- diffusion of O along the Σ9 (114)[1-10] symmetric tilt grain boundary of fcc Cu: RPBE (remark: the same calculation in r2SCAN missed its lab check) ΔE_seg (reference: most stable solute site in bulk Cu, negative = segregation favored) -0.57 eV